Computed values

r²SCAN+rVV10 predicts that P4/mmm TaRu(110) on P-3m1 TiTe2(0001) has an ideal work of separation of 1.77 J/m^2, a shortest nearest-neighbour distance across the interface of 2.60 Å and a contact potential difference of -0.29 eV.

r²SCAN+rVV10 gives cubic PbSe(110) covered by cubic TbHg(110) (remark: this method failed a lab check: work of separation) an ideal work of separation of 1.42 J/m^2.

r²SCAN+rVV10 gives tetragonal Ba$_2$HfS$_4$(110) covered by tetragonal GeO$_2$(110) an ideal work of separation of 1.06 J/m^2, a shortest nearest-neighbour distance across the interface of 2.23 Å and an interfacial dipole of 0.36 eV.

r²SCAN+rVV10 predicts that Co(0001) on Mo2C(111) (ζ-Fe2N structure) (remark: this method failed its lab check) has an ideal work of separation of 3.88 J/m^2, a work of adhesion (limited to the metal's work of cohesion) of 3.88 J/m^2 and a contact angle of 58 deg.

r²SCAN+rVV10 gives tetragonal Cs$_2$HgO$_2$(001) covered by hexagonal NbN(10-10) (remark: this method failed a lab check: work of separation) an ideal work of separation of 0.45 J/m^2.

r²SCAN+rVV10 predicts that Pt(111) on MgAl2O4(001) (spinel structure) (remark: this method failed a lab check: a work of adhesion's change between two substrates) has an ideal work of separation of 0.92 J/m^2, a work of adhesion (limited to the metal's work of cohesion) of 0.92 J/m^2 and a contact angle of 124 deg.

r²SCAN+rVV10 predicts that Nb(110) on MoB(110) (α-MoB structure) (remark: this method failed its lab check) has an ideal work of separation of 4.56 J/m^2, a work of adhesion (limited to the metal's work of cohesion) of 4.56 J/m^2 and a contact angle of 33 deg.

r²SCAN+rVV10 predicts that MgCu2-type ZrW$_2$(111) covered by hexagonal Mg(0001) has an ideal work of separation of 3.68 J/m^2, a shortest nearest-neighbour distance across the interface of 2.92 Å and a contact potential difference of -1.22 eV.

r²SCAN+rVV10 predicts that Pt$_3$Sn(111)/GeO$_2$(101) (rutile structure) (remark: this method failed a lab check: a work of adhesion's change between two substrates) has an ideal work of separation of 1.47 J/m^2, a work of adhesion (limited to the metal's work of cohesion) of 1.47 J/m^2 and a contact angle of 98 deg.

r²SCAN+rVV10 gives cubic GeTe(100) covered by tetragonal WB(001) (remark: this method failed a lab check: work of separation) an ideal work of separation of 1.70 J/m^2.

r²SCAN+rVV10 predicts that cubic Nb$_3$Sn(100) covered by L12 Ni$_3$Si(100) has an ideal work of separation of 4.65 J/m^2, a shortest nearest-neighbour distance across the interface of 2.49 Å and a contact potential difference of 0.92 eV.

r²SCAN+rVV10 predicts that cubic PbS(100) covered by tetragonal Cu$_2$CdSiTe$_4$(001) has an ideal work of separation of 0.59 J/m^2, a shortest nearest-neighbour distance across the interface of 2.26 Å and an interfacial dipole of 0.69 eV.

r²SCAN+rVV10 predicts that orthorhombic As$_2$O$_5$(100) covered by orthorhombic BaZnOS(010) has an ideal work of separation of 0.94 J/m^2, a shortest nearest-neighbour distance across the interface of 1.73 Å and an interfacial dipole of -0.80 eV.

r²SCAN+rVV10 gives Pm-3n V3Ge(100) on Cmc21 Ag2GeS3(100) (remark: this method failed a lab check: work of separation) an ideal work of separation of 3.00 J/m^2.

r²SCAN+rVV10 predicts that TiSi$_2$(010) [Cmcm] covered by A15 W(100) has an ideal work of separation of 5.36 J/m^2, a shortest nearest-neighbour distance across the interface of 2.48 Å and a contact potential difference of 0.99 eV.

r²SCAN+rVV10 gives cubic BaSe(100) covered by tetragonal V$_3$B$_2$(100) (remark: this method failed a lab check: work of separation) an ideal work of separation of 1.45 J/m^2.

r²SCAN+rVV10 predicts that orthorhombic NiGe(011) covered by NaCl-type ThP(100) has an ideal work of separation of 1.72 J/m^2, a shortest nearest-neighbour distance across the interface of 2.35 Å and a contact potential difference of -1.92 eV.

r²SCAN+rVV10 gives NaCl-type NaI(100) covered by cubic Fe(100) (remark: this method failed a lab check: work of separation) an ideal work of separation of 0.45 J/m^2.

r²SCAN+rVV10 predicts that Pb(111)/TiSi-terminated Ti$_5$Si$_3$(0001) (Mn5Si3 structure) has an ideal work of separation of 1.37 J/m^2, a work of adhesion (limited to the metal's work of cohesion) of 0.93 J/m^2, a contact angle of 0 deg and a separation between the metal and substrate slabs of 2.37 Å.

r²SCAN+rVV10 predicts that cubic Co$_2$MnSi(111) covered by trigonal SiTe$_2$(10-10) has an ideal work of separation of 3.95 J/m^2, a shortest nearest-neighbour distance across the interface of 2.27 Å and a contact potential difference of 0.85 eV.

r²SCAN+rVV10 gives tetragonal RbAlF$_4$(001) covered by cubic SrPd$_2$(100) (remark: this method failed a lab check: work of separation) an ideal work of separation of 0.64 J/m^2.

r²SCAN+rVV10 gives B1 TbTe(100) covered by cubic HfN(100) an ideal work of separation of 0.97 J/m^2, a shortest nearest-neighbour distance across the interface of 2.68 Å and a contact potential difference of -1.12 eV.

r²SCAN+rVV10 gives R-3m BaNiF6(11-20) on R-3 MgPdF6(21-3-2) an ideal work of separation of 0.59 J/m^2, a shortest nearest-neighbour distance across the interface of 2.04 Å and an interfacial dipole of -1.37 eV.

r²SCAN+rVV10 gives R-3m Ba3Nb2O8(0001) on R-3m Tl2O(0001) an ideal work of separation of 0.28 J/m^2, a shortest nearest-neighbour distance across the interface of 3.75 Å and an interfacial dipole of -0.65 eV.

r²SCAN+rVV10 predicts that cubic PbSe(100) covered by body-centered cubic Na(100) (remark: this method failed a lab check: work of separation) has an ideal work of separation of 0.58 J/m^2.

r²SCAN+rVV10 predicts that P-3m1 Ni2In3(01-11) on Fm-3m NdS(100) has an ideal work of separation of 1.17 J/m^2, a shortest nearest-neighbour distance across the interface of 2.72 Å and a contact potential difference of 2.00 eV.

r²SCAN+rVV10 gives monoclinic Nb$_2$O$_5$(001) covered by hexagonal BN(0001) an ideal work of separation of 0.24 J/m^2, a shortest nearest-neighbour distance across the interface of 2.66 Å and an interfacial dipole of -0.12 eV.

r²SCAN+rVV10 predicts that Pnnm OsSb2(101) on Cmc21 Ag2GeS3(100) has an ideal work of separation of 0.71 J/m^2, a shortest nearest-neighbour distance across the interface of 2.43 Å and an interfacial dipole of -0.02 eV.

r²SCAN+rVV10 gives chalcopyrite CaGeN$_2$(100) covered by tetragonal Ag$_4$SiO$_4$(111) an ideal work of separation of 2.41 J/m^2, a shortest nearest-neighbour distance across the interface of 1.87 Å and an interfacial dipole of -0.70 eV.

r²SCAN+rVV10 predicts that Au(111) on BiOCl(001) (matlockite structure) (remark: this method failed a lab check: a work of adhesion's change between two substrates) has an ideal work of separation of 0.40 J/m^2, a work of adhesion (limited to the metal's work of cohesion) of 0.40 J/m^2 and a contact angle of 132 deg.

r²SCAN+rVV10 predicts that trigonal Mg$_3$Sb$_2$(10-11) covered by AlB2-type ThNi$_2$(0001) (remark: this method failed a lab check: work of separation) has an ideal work of separation of 2.17 J/m^2.

r²SCAN+rVV10 predicts that two-layer PdSe$_2$ (remark: this method failed a lab check: work of separation) has a W$_{sep}$ of 0.414 J/m^2.